We ran r²SCAN on a Fe6AlGe(001) slab (space group P4/mmm) (outermost layer 2 Fe, subsurface FeAl) and found that its E_vac − EF is 4.60 eV.
When a Ho2Au2Sn(001) slab (space group P42/mnm) (outermost layer half a layer of Sn, subsurface Au) is calculated with r²SCAN, the E_vac − EF is 4.12 eV.
We ran HSE on a RbMnF4·H2O(101) slab (space group C2/c) (outermost layer H (out of FH), subsurface Rb, F (out of FH) and O, from the bulk band edges) and found that its conduction band minimum below the vacuum level is 2.65 eV.
When the (001) surface of AgCu2AsS4 (space group I-42m) (ending in half a plane of Cu over 2 S) is calculated with r²SCAN, the azimuthally averaged tensile surface stress is 0.0 N/m.
We ran DD-RSH-CAM on a Pb_Bi center in BiSb3O9 (space group P21/m) and found that its (+/0) CTL above the VBM is 1.25 eV, its (+/0) CTL below the CBM is 3.51 eV, its (0/−) CTL above the VBM is 1.49 eV and its (0/−) CTL below the CBM is 3.26 eV.
We ran r²SCAN on a neutral V_Ag center in Na4Ag2BiP (space group Amm2) (silver-rich environment) and found that its ΔEf is 1.13 eV.
We ran r²SCAN on a V4C3(201) slab (space group Cmmm) (outermost layer V4C3, subsurface V4C3) and found that its outward displacement of the outermost C atoms relative to the slab centre is 0.11 Å.
We ran HSE on a Mg_Na center in Na2Ba2UO2S4 (space group P-1) (remark: further charges may be stable) and found that its (+/0) CTL above the VBM is 1.18 eV and its (+/0) CTL below the CBM is 1.37 eV.
We ran r²SCAN+rVV10 with HSE06 band edges on a Se_Zn center in ordered Mg0.5Zn0.5Se (space group P3m1) (remark: further charges may be stable) and found that its (2+/+) CTL above the VBM is 0.30 eV, its (2+/+) CTL below the CBM is 2.48 eV, its (+/0) CTL above the VBM is 0.75 eV, its (+/0) CTL below the CBM is 2.02 eV, its (0/2−) CTL above the VBM is 1.95 eV and its (0/2−) CTL below the CBM is 0.83 eV.
When an Al_Si center in AgGeSiP3 (space group Cm) (in the growth environment that most promotes this defect) is calculated with r²SCAN with HSE06 band edges, the midgap formation energy is -0.04 eV.
We ran r²SCAN on a Sc2GeS4(001) slab (space group Pnma) (outermost layer S, subsurface Ge) and found that its azimuthally averaged tensile surface stress is 0.5 N/m.
We ran HSE on Zr_Hf–Mg_Hf in ferroelectric orthorhombic HfO2 (remark: the host may rearrange around Mg_Hf–Zr_Hf(+1); the host may rearrange around Mg_Hf(+1)) and found that its Eb (Mg_Hf^{+} + Zr_Hf^{0} -> (Mg_Hf-Zr_Hf)^{+}, positive = bound) is 0.48 eV.
When a NbNiB2(101) slab (space group Pnma) (outermost layer 2 Ni, subsurface 2 B) is calculated with r²SCAN, the E_vac − EF is 4.42 eV.
We ran r²SCAN on the (100) surface of In2IrO6 (space group P42/mnm) (ending in O over 2 O) and found that its azimuthally averaged tensile surface stress is 0.1 N/m.
We ran r²SCAN with HSE06 band edges on a Ni_i center in AlN (in the growth environment that most promotes this defect) and found that its midgap formation energy is 5.35 eV.
When a ZnRhF6(10-11) slab (space group R-3) (outermost layer half a layer of Zn, subsurface F, from the bulk band edges) is calculated with HSE, the ionisation energy is 10.02 eV.
We ran r²SCAN on a Nb9PdAs7(21-30) slab (space group P-6) (outermost layer NbAs (out of Nb2As), subsurface As) and found that its E_vac − EF is 4.05 eV.
When an YHfRu2(001) slab (space group P4/mmm) (outermost layer half a layer of Y, subsurface Ru) is calculated with r²SCAN, the azimuthally averaged tensile surface stress is 3.6 N/m.
We ran r²SCAN on the (111) surface of Cr3IrN (space group Pm-3m) (ending in half a plane of N over Cr3Ir) and found that its E_vac − EF is 4.87 eV.
We ran r²SCAN on a BaCaSn(001) slab (space group Pnma) (outermost layer Ba, subsurface Sn, from the bulk band edges) and found that its ionisation energy is 2.40 eV.
When Zr_Ga–C_O in monoclinic Ga2O3 is calculated with r²SCAN, the (+/−) CTL above the VBM is 2.37 eV.
We ran DD-RSH-CAM on a V_S center in kermesite (Sb2OS2) (lattice site 2i, frac. coords [0.49, 0.31, 0.2]) (remark: further charges may be stable) and found that its (2+/0) CTL above the VBM is 1.23 eV and its (2+/0) CTL below the CBM is 0.94 eV.
We ran r²SCAN with HSE06 band edges on a N_i center in luzonite-type In0.25Ga0.75N (reservoirs: phases into which the host would decompose) (remark: further charges may be stable) and found that its midgap formation energy is 3.77 eV.
We ran r²SCAN on a SrAu5(10-10) slab (space group P6/mmm) (outermost layer half a layer of Au, subsurface 2 Au and, on the other side, outermost layer half a layer of Au, subsurface SrAu) and found that its average surface energy of the two slab faces is 0.87 J/m2 and its average isotropic surface stress (positive = tensile) is 1.3 N/m.
When a F_Se center in 3R-MoSeS is calculated with r²SCAN+rVV10 with HSE06 band edges, the zero-phonon line for electron capture in charge state +1 is 0.72 eV, the relaxation energy E_rel (electron capture, initial charge +1) is 0.23 eV, the mean energy of the phonons coupled to electron capture by a center of charge +1 is 21 meV, the lower bound on the HR factor for electron capture at charge +1 is 10.9, the classical activation energy for non-radiative electron capture by a centre of charge +1 is 0.25 eV and the luminescence peak if a centre of charge +1 captures an electron radiatively is 0.49 eV.
When a V_O center in monoclinic YNbO4 (8f (0.25, 0.47, 0.2)) is calculated with HSE, the (2+/+) CTL above the VBM is 3.29 eV, the (2+/+) CTL below the CBM is 1.95 eV, the (+/0) CTL above the VBM is 3.89 eV, the (+/0) CTL below the CBM is 1.35 eV, the (0/−) CTL above the VBM is 4.74 eV and the (0/−) CTL below the CBM is 0.50 eV.
We ran r²SCAN with HSE06 band edges on a S_In center in Bi3In5S12 (space group C2/m) (2a site (0, 0, 0), most favorable growth conditions for the defect) and found that its midgap formation energy is 1.25 eV.
When a SnS2O6F2(100) slab (space group P21/c) (outermost layer O (out of SnO), subsurface Sn (out of SnO) and O, from the bulk band edges) is calculated with HSE, the ionisation energy is 7.42 eV.
When Bi and Ni on each other's sites in La2NiBi (space group Pnma) (charge: 0) is calculated with r²SCAN+rVV10, the total energy change on exchanging the positions of two nearby atoms is 2.40 eV.
We ran r²SCAN on a ZrNiGe(101) slab (space group Pnma) (outermost layer Ge, subsurface Zr) and found that its outward displacement of the outermost Ge atoms relative to the slab centre is -0.27 Å.
When N_O–Ga_Mg in MgO is calculated with HSE (remark: Ga_Mg–N_O(+4) may not be converged; shallow levels aren't counted), the highest stable charge state q_max is 4 e.
We ran r²SCAN+rVV10 on a self-trapped electron polaron in ordered SrSe0.2S0.8 (space group C2/m) (remark: no self-trapped carrier was found) and found that its polaron self-trapping energy is 0.00 eV.